At the HSEsol+SOC level, tungsten oxide (W$_2$O$_3$) in No. 167 shows a computed band gap of 0.0 eV. According to N12, MgZnHfTiN$_4$ in No. 10 has a bulk modulus B$_0$ of 213 GPa. According to HSE06, Ge3N4 in I-43d has a computed min. direct gap of 3.479 eV. According to PET-OMat-S (machine-learned potential), silver mercury gallium sulfide (AgHg$_2$GaS$_4$) in No. 121 (remark: without LO-TO splitting) has a highest optical phonon frequency at Γ of 309 cm-1. According to vdW-DF-C09, SrPbCl$_2$I$_2$ in No. 2 has a formation enthalpy of -2.0 eV per atom. At the LAK level, indium titanium aluminum antimonide (InTiAl$_2$Sb$_4$) in No. 82 (remark: doubtful) shows a mean density of states in a window of roughly ±0.2 eV centred on E$_F$ of 0.451 states/eV per atom. At the r²SCAN level, scandium lanthanum bismuth oxide (Sc$_4$La$_3$BiO$_{12}$) in No. 1 shows a formation enthalpy of -3.5 eV per atom. According to r²SCAN+D3(BJ), TeSe$_3$O$_8$ in No. 40 (-3% uniaxial strain along [010]) (remark: without LO-TO splitting) has a highest optical phonon frequency at Γ of 910 cm-1. According to r²SCAN, VRh intermetallic in No. 221 has a mean density of states in a window of roughly ±0.2 eV centred on E$_F$ of 1.126 states/eV per atom, a mean Fermi velocity ⟨v$_F$⟩ of 3.324 10⁵ m/s, a spin polarisation in the vicinity of the Fermi level of 78.04 % and a maximum atom-resolved spin moment of 1.583 Bohr magnetons. According to HISS+SOC, CaB$_2$SnO$_6$ in No. 167 (remark: without LO-TO splitting) has a highest optical phonon frequency at Γ of 1306 cm-1. At the r²SCAN+SOC level, yttrium gallium nitride (YGaN$_2$) in No. 160 (on the lattice of ScGaN2) shows a computed band gap of 1.9 eV. According to OFR2, NbO-type WN (-1% biaxial strain in the (001) plane) has a mean density of states in a window of roughly ±0.2 eV centred on E$_F$ of 0.278 states/eV per atom, an energy relative to the unstrained structure of 7.099 meV per atom and an average of the two in-plane principal stresses (tension taken as positive) of -9.774 GPa. At the M06-SX level, Be$_2$SnSiP$_4$ in No. 82 shows a computed min. direct gap of 1.926 eV. At the rMS-RPBEl level, RuPt3Ni2 in P3m1 shows a net magnetization of 0.4 μB/atom. At the HSE06 level, potassium sulfide (K$_2$S) in No. 225 shows a computed min. direct gap of 3.453 eV. According to LDA, VMo$_2$S$_5$Se in No. 156 has a mean density of states in a window of roughly ±0.2 eV centred on E$_F$ of 0.373 states/eV per atom and a maximum atom-resolved spin moment of 0.000 Bohr magnetons. According to HSE06, AlGa intermetallic in No. 8 has a cell volume per atom of 22 Å^3/atom. At the HSE06 level, Hg$_4$SiGe$_3$ in No. 25 shows a formation enthalpy of 0.2 eV per atom. According to TM, magnesium ruthenium iridium germanide (MgRuIrGe) in No. 216 has a mean density of states in a window of roughly ±0.2 eV centred on E$_F$ of 0.369 states/eV per atom and a mean Fermi velocity ⟨v$_F$⟩ of 6.843 10⁵ m/s. At the HISS level, ScRhGe in P-62m (on the lattice of ScCuGe) shows a computed band gap of 0.0 eV. At the PBEsol level, lanthanum rhodium antimonide (La$_2$Rh$_2$Sb) in No. 71 shows a mean density of states in a window of roughly ±0.2 eV centred on E$_F$ of 0.531 states/eV per atom, a shear modulus (VRH average) of 25.75 GPa, a polycrystalline Young's modulus (Hill) of 71.34 GPa, a free-carrier plasma energy averaged over all directions of 3.352 eV, a ρ × λ (directional average) of 20.45 10⁻¹⁶ Ω m² and a Poisson's ratio from the Hill-averaged bulk and shear moduli of 0.385. At the PBEsol level, ScNi$_4$In intermetallic in No. 65 (remark: without LO-TO splitting) shows a highest optical phonon frequency at Γ of 354 cm-1. At the r²SCAN+D3(BJ) level, ScSb$_3$Se$_4$S$_2$ in No. 6 shows a formation enthalpy of -0.8 eV per atom. According to r²SCAN, gallium aluminum antimonide (GaAlSb$_2$) in No. 160 (at 4 GPa) has a cell volume per atom of 27 Å^3/atom. According to DD-RSH-CAM, wakefieldite (YVO$_4$) has a computed band gap of 6.0 eV. In experiments on it, the band gap is 3.8 eV. According to HSE06, ScAl2B6 in P6/mmm has a mean density of states in a window of roughly ±0.2 eV centred on E$_F$ of 0.159 states/eV per atom, a shear modulus (VRH average) of 155.9 GPa, a polycrystalline Young's modulus (Hill) of 371.3 GPa, an elastic stiffness coefficient c$_{11}$ of 554.9 GPa, an elastic stiffness coefficient c$_{12}$ of 100.6 GPa and an elastic stiffness coefficient c$_{13}$ of 33.94 GPa. At the GW (G0W0 from HSE06) level, Pb3Sc4O9 in R-3 (on the lattice of Ba3Sc4O9) shows a computed min. direct gap of 3.529 eV. At the r²SCAN level, Ga$_2$BP$_3$ in No. 36 (+0.75% uniaxial strain along [010]) shows a computed band gap of 1.3 eV. According to MS-B86bl, Ta$_2$NbW$_5$ intermetallic in No. 25 has a mean density of states in a window of roughly ±0.2 eV centred on E$_F$ of 0.791 states/eV per atom. At the PBEsol level, mercury zinc telluride (Hg$_3$ZnTe$_4$) in No. 38 (at 4 GPa) (remark: without LO-TO splitting) shows a highest optical phonon frequency at Γ of 190 cm-1. According to r²SCAN, ScTiNi$_2$ intermetallic in No. 123 has a cell volume per atom of 15 Å^3/atom. According to PBEsol, Pt$_7$Ni intermetallic in No. 225 (+1% biaxial strain in the (001) plane) has a mean density of states in a window of roughly ±0.2 eV centred on E$_F$ of 1.682 states/eV per atom, a spin polarisation in the vicinity of the Fermi level of -25.72 %, a maximum atom-resolved spin moment of 0.910 Bohr magnetons, an energy relative to the unstrained structure of 2.582 meV per atom and an average of the two in-plane principal stresses (tension taken as positive) of 2.717 GPa.